crystal, symmetry, system, functional, remark, result
the gas-phase dissociation Mo(CO)(NH3) → Mo(NH3) + CO, -, -, PBE0-D3(BJ)//ωB97X-D3(BJ), not checked against measurements; a ground state's spin is unsure, ΔE_diss(0 K) 1.50 eV
aqueous cleavage of the Si-N bond of SiF3-NHSiH3 (a cluster model of silicon nitride) by acetic acid, -, "3 additional explicit waters, etchant concentration 1 mol/L, associative mechanism, alternative to the lowest-energy path located", ωB97M-V/SMD//B3LYP-D4, "this method missed its lab check; rough, as a constrained structure stands in for a saddle; ωB97M-V's Si-N barriers are far below those from measured etch rates", "ΔG‡(25 °C, largest rise from reactants or any earlier minimum) 48.0 kJ/mol"
protonolysis reaction InF₃(g) + HCOOH(g) → In(HCOO)F₂(g) + HF(g), -, -, PBE0-D3(BJ)//ωB97X-D3(BJ), -, reaction enthalpy ΔHr (298 K) -61.9 kJ/mol
α-quartz silica, -, "complex formed by Al at the Si position and N at the O position, charge +1, spin 1/2, about C1 symmetry, nucleus: Si with 3 O at 1.59 to 1.63 Å and 1 N at 1.82 Å, 1.82 Å from the atom with the most spin", r2SCAN on HSE06 geometries, the isotropic part lacks core polarization, isotropic part of the ²⁹Si hyperfine tensor 22.0 MHz; b(²⁹Si) (A∥ = a + 2b) -1.07 MHz
asymmetric (2 -3 5)/(-1 0 -1) boundary between MnP-type NiSi grains misoriented by 104° with oxygen in interstitial boundary sites, -, "MLFF-screened site, rank 1 out of 156 counting from the most stable, areal solute concentration 0.79 atoms/nm²", LAK + Landauer transport, the same calculation in r2SCAN missed its lab check on pure metals' clean boundaries; may depend on the cell's size; may not be converged, "change in specific resistance relative to the clean grain boundary 0 fΩ m²; Sharvin-corrected specific resistance 2.01 fΩ m²; average electron reflection coefficient, incident from the (2 -3 5) grain 52.8 %; average electron reflection coefficient, incident from the (-1 0 -1) grain 56.1 %; ballistic Landauer conductance per unit area 0.2710 ×10¹⁵ S/m²"
underdense amorphous InGaZnO₄ of density 5.53 g/cm³, -, "In atom (bonded to 6 O; to 5 O without the defect; 2.61 Å from the defect) at interstitial H (charge -1; as a hydroxyl; nearest metals Zn at 2.3 Å, In at 2.5 Å, In at 2.6 Å, In at 3.0 Å and Ga at 3.5 Å)", HSE06 on r2SCAN geometries, "such values missed their lab check, which had only other elements; a learned potential made the glass; metals trap two of the electrons, and in HSE06 such forms are almost never as stable as charge +1; includes a lasting rearrangement of the glass", ¹¹⁵In quadrupolar coupling constant C_Q 217 MHz
molybdenum (110) substrate carrying an adsorbed layer of atomic hydrogen, -, surface cell area 1.12 nm², optB88-vdW//rev-vdW-DF2, -, "E_form per adsorbate (mean, 0.9 nm⁻², H₂(g) reference) -0.67 eV; E_form per adsorbate (mean, 2.7 nm⁻², H₂(g) reference) -0.69 eV; E_form per adsorbate (mean, 5.3 nm⁻², H₂(g) reference) -0.68 eV; E_form per adsorbate (mean, 8.0 nm⁻², H₂(g) reference) -0.70 eV; E_form per adsorbate (mean, 10.7 nm⁻², H₂(g) reference) -0.69 eV; E_form per adsorbate (mean, 14.3 nm⁻², H₂(g) reference) -0.68 eV"
Ag substituting for one Si atom at a depth of 4.6 Å in Si-terminated NiSi₂(111), -, -, rev-vdW-DF2, -, height of Ag relative to the top atomic plane of the clean surface -4.60 Å; off-center displacement of Ag 0.02 Å; shortest Ag–Ni distance 2.51 Å; shortest Ag–Si distance 2.67 Å; Bader charge on Ag -0.20 e; maximum host-atom displacement 0.20 Å
germanium, #227, "Hf substituting for Ge at the 30° Shockley partial, Burgers vector 1/6⟨112⟩, line along ⟨110⟩, glide plane (111), core structure: glide set, with its core atoms paired along the line, one defect per 16.1 Å of line", r²SCAN, -, "dNN(Hf), bulk, q = 0 2.61 Å; Löwdin charge of Hf in the bulk, charge state 0 0.92 e; relaxation volume in the bulk, charge state 0 14.4 Å³"
hydrogenated amorphous silicon carbonitride (SiCN:H) with 21% H (modelled as Si46N32C26H28), -, "one Xe atom, at one cell's bottleneck, in a ring of 9 Si, 4 C and 5 N atoms, centred 1.3 Å from the nearest atom of the undisturbed glass, closest contact Xe to H 2.36 Å", r2SCAN+rVV10, not checked against measurements; the glass is a bond-switching model, "gas permeation barrier, taken as the maximum insertion energy along the easiest path through the glass with respect to the free gas 4.79 eV; migration energy Em (deepest site to the peak of the lowest-barrier path across the glass) 3.85 eV; zero-point contribution to the permeation barrier 0.02 eV"
the bcc Mo(110) / 3 atomic planes of O-terminated monoclinic MoO2(010) / bcc Mo(110) junction, -, "listed from the bottom up, matched at 12:3:12 surface cells, strained by up to 2.8%, each crystal's close-packed rows turned from the last one's by 12° then 12°", RPBE, the same calculation in r2SCAN missed its lab check; an idealized interface; a layer is distorted or partly rebuilt; a lower structure may exist, "interface work of adhesion, MoO₂/top Mo 2.26 J/m²"
added Mo atom in a-Ti₃₅Al₁₅N₅₀, -, "relaxed from the largest voids, site-averaged", PBEsol on r2SCAN geometries, the same calculation in r2SCAN missed its lab check; a learned potential made the glass; the electronic state varies in some hops; single hops understate the barrier to diffusion, "single-hop diffusion barrier, easiest hop 2.12 eV; solution energy at the transition state of the lowest-barrier hop (bulk Mo reference) 2.86 eV"
gas-phase dissociative ionization e⁻ + C3F8 → i-C3F7⁺ + F + 2 e⁻, -, parent molecule: octafluoropropane, B2GP-PLYP-D3(BJ)//ωB97X-D3(BJ), this method's mean absolute error is over its lab check's limit, thermodynamic threshold (T = 0 K) 14.93 eV
stack of SiO2 on the polar faces of GaN, -, "interface (2): SiO₂/GaN, GaN surface orientation (000-1), N-face", HISS, one small model of the interface; the same calculation in HSE06 missed its lab check, "energy by which the VBM of amorphous SiO₂ lies below the VBM of GaN 1.29 eV; conduction-band discontinuity ΔEc, amorphous SiO₂ minus GaN 3.20 eV"
the reaction Ni(Me-amd)2* + H* → Ni(Me-amd)* + HMe-amd* on Ni-terminated δ-Ni2Si(100) (axes b < a < c), -, "HMe-amd: N,N'-dimethylacetamidine, Me-amd: N,N'-dimethylacetamidinate", rev-vdW-DF2, "this method missed its lab check; the saddle is only one stage's, and another may be higher; the barrier may be far too high, as the path may not begin at the reactant's lowest pose; DFT didn't follow the whole path", energy barrier measured from the isolated adsorbed reactants 0.89 eV
"tetragonal (P42/nmc) Hf₀.₅Zr₀.₅O₂ co-doped with Al on 12.5% and Ti on 6.25% of the cation sites, with compensating vacancies on 3.12% of the O sites", -, "unstressed, disorder represented by a single Hf₁₃Zr₁₃Al₄Ti₂O₆₂ quasirandom cell", DFT-LDA, "not checked against measurements; the tetragonal cell is distorted, and is tetragonal only on average", ⟨ε∞⟩ 5.13
the gas-phase reaction Si2H6 + H2O → SiH2(SiH3)(OH) + H2, -, -, PBE0-D3(BJ), -, "imaginary frequency of the transition state (absolute value) 1184 1/cm; O···H separation in the TS structure for the bond undergoing scission 1.114 Å; Si···H separation in the TS structure for the bond undergoing scission 1.779 Å; d‡(H···H), forming bond 1.162 Å; d(Si-O) of the forming bond in the transition state 1.872 Å"
interstitial H in a non-crystalline In-Ga-Zn mixed oxide (In:Ga:Zn = 4:2:3 by moles of metal), -, -, DD-PBE0, a learned potential made the glass; not checked against measurements, inter-sample SD of the (+1/-1) defect transition level from each charge state's minimum-energy site (non-hydride configurations excluded at q = -1) 0.19 eV
cubic indium phosphide, #216, "Y at the In position, charge-neutral", r2SCAN + T-matrix and Boltzmann transport, this method missed its lab check, lattice thermal conductivity (LTC) with 1 × 10^17 defects/cm^3 at T = 300 K 64.0 W/m-K; lattice component of the thermal conductivity at 300 K with 1 × 10¹⁸ defects per cm³ 61.8 W/m-K; phonon contribution to the thermal conductivity at 300 K with 1 × 10¹⁹ defects per cm³ 49.4 W/m-K; lattice thermal conductivity at 300 K for a defect concentration of 1 × 10²⁰ cm⁻³ 27.5 W/m-K; 300 K lattice thermal conductivity at a defect density of 1E21 cm-3 12.6 W/m-K
alpha-Al2O3, R-3c, "C on O's site, charge +1, spin 1/2, about C1 symmetry, nucleus: Al with 6 O at 1.83 to 1.97 Å, 2.92 Å from the atom with the most spin", HSE, this charge is never the stable one; the isotropic part lacks core polarization, isotropic hyperfine parameter a for ²⁷Al 15.7 MHz; ²⁷Al anisotropic hyperfine constant b (A∥ = a + 2b) 1.55 MHz
bare AlN(10-10) surface, -, "N atom (bonded to 2 H and C, and to Al of the surface; donating an H bond to N) of intact adsorbed aniline, coverage = 1.08/nm2", HSE06 ΔSCF on r2SCAN+rVV10 geometries, not checked against measurements, N 1s binding energy shift relative to N bonded to 2 H and C in gas-phase aniline 0.55 eV
reaction Ru(Me-amd)2* + O* → Ru(Me-amd)* + CH3NC(CH3)(O)NCH3* on Ru(0001), -, "Me-amd: N,N'-dimethylacetamidinate", harmonic transition-state theory on RPBE//rev-vdW-DF2, "the saddle is only one stage's, and another may be higher; the barrier may be too low, as DFT didn't follow the whole path; DFT didn't follow the whole path", "log10 of the forward reaction rate per site in s⁻¹ at unit coverages and 200 °C -5.3; log10 of the forward reaction rate per site in s⁻¹ at unit coverages and 300 °C -1.9; log10 of the forward reaction rate per site in s⁻¹ at unit coverages and 400 °C 0.6; common logarithm of the rate constant of the back reaction in s⁻¹ per site, at 300 °C and unit coverages 5.2"
aqueous species SiO(H₂SiO₄)(H₃SiO₄)(OH)²⁻, -, "tetrahedral, singlet, ligand bound by 2 O, protonated at O ×5; ligand, in any protonation state: silicate", B3LYP-D4/C-PCM with 12 explicit outer waters, -, average Si–O bond distance to the ligand 1.656 Å; mean distance from silicon to its oxo oxygen atoms 1.594 Å; average Si–OH bond length 1.639 Å; no. of H-bonds donated to outer H₂O 4; total number of HBs accepted from the outer solvating waters 8
gas-phase negative ion formation via e⁻ + GaHF₂ → GaHF + F⁻, -, -, PBE0-D3(BJ)//ωB97X-D3(BJ), not checked against measurements, thermodynamic threshold (T = 0 K) 2.05 eV
cyclo[CH2CH2CH2CH2CHCH] adsorbed on Al-terminated γ-TiAl(110), -, -, rev-vdW-DF2, this method missed its lab check, adsorption energy E_ads (negative = bound) -0.58 eV; formation energy ΔEf with respect to gaseous CH₄ and H₂ 4.65 eV
"Si:ZrO₂ (monoclinic P21/c, 12.5% cation substitution, dopants clustered on adjacent sites)", -, "variable-cell relaxation to zero stress, Zr₂₈Si₄O₆₄ supercell", r2SCAN+rVV10, the monoclinic phase is strongly distorted, volumetric mass density 5.541 g/cm³; effective polar phonon wavenumber 345 1/cm
isolated neutral Si–Y atom pair, -, "zero of energy at infinitely separated atoms, lowest electronic state obtained", scalar-relativistic PBE0, not checked against measurements, interaction energy at a separation of 0.5 Å 1100.9 eV; interaction energy at a separation of 0.6 Å 617.6 eV; interaction energy at a separation of 0.7 Å 376.7 eV; interaction energy at a separation of 0.8 Å 246.7 eV; interaction energy at a separation of 0.9 Å 167.2 eV; interaction energy at a separation of 1 Å 112.7 eV
atomic phosphorus on the Si-terminated (011) face of IrSi (axes b < a < c), -, surface cell area 1.57 nm², r2SCAN+rVV10//rev-vdW-DF2, not checked against measurements; lies above a mixture of thinner and denser layers in rev-vdW-DF2, "integral formation energy per adsorbate at 2.5 nm⁻², PH₃(g)/H₂(g) references -1.02 eV; integral formation energy per adsorbate at 12.7 nm⁻², PH₃(g)/H₂(g) references -0.68 eV"
Si₃N₄/Al₀.₂₅Ga₀.₇₅N structure with polar interfaces, -, N atom (bonded to 3 Si at 1.69 to 1.76 Å; 1.6 Å into the amorphous Si3N4 from the interface at the N face (000-1) of Al0.25Ga0.75N) in a stack, HSE06 ΔSCF, atoms' shifts narrowly missed their lab check; one small model of the interface; includes this model's interface dipole, N 1s chemical shift from the average binding energy in the bulk-like region of the Al₀.₂₅Ga₀.₇₅N 0.22 eV
monoclinic hafnium oxide, -, "La at the Hf position, charge +1, spin 1, about C1 symmetry, nucleus: O with 1 O at 2.10 Å and 4 Hf at 2.20 to 2.45 Å, 2.1 Å from the atom with the most spin", r2SCAN on HSE06 geometries, "a lower, rearranged state exists; in a test radical the isotropic part was over 25% off the all-electron value", "a_iso(¹⁷O) -46.0 MHz; oxygen-17 anisotropic hyperfine constant b, defined by A∥ = a + 2b -34.1 MHz"
a-TiO₂ with an OH site density of 4.1 sites/nm², -, "reaction [C2H3O2]* + MoCl5 → Cl* + [C2H3O2]MoCl4* at a full inhibitor layer of acetic acid (bound by AcOH + OH* → C2H3O2* + H2O; 4.1 per nm²), less one molecule per cell,, 1.46 nm² supercell", optB88-vdW//r2SCAN+rVV10, not checked against measurements; one patch of a glass that a learned potential made; other bonds change too, "reaction energy before product desorption, relative to the separated reactants -0.81 eV"
polar o-phase (Pca21) Hf₀.₅Zr₀.₅O₂ (001) film with 6 layers of metal ions and vacuum on both sides, -, "polar axis c, Hf and Zr in alternate planes, with 1 × (O replaced by NH) on each face per 26 Å² cell, faces named by its polarization as cut", HSE06 on r2SCAN+rVV10 geometries, "not checked against measurements; the film left that phase as it relaxed, and what it became depends on the search; rough, as the bare film leaves this phase", "substitution energy relative to the clean slab, per O replaced by NH, with NH₃ as reactant and H₂O as by-product (negative if exothermic) 0.922 eV"